Simulation summary

Sc2RhGe3 in Cm, No. 8
functional: r2SCAN meta-GGA
colour parameter L*: 79
CIE a*: 0.00
CIELAB b* (+ yellow, − blue): 1
metric chroma C*_ab: 1

Cr4RuIr in F-43m, No. 216
functional: r2SCAN meta-GGA
Cr 3d contribution to N(E_F) in states per eV per Cr atom: 0.74
Ru 4d contribution to N(E_F) in states per eV per Ru atom: 0.57
Ir 5d contribution to N(E_F) in states per eV per Ir atom: 0.51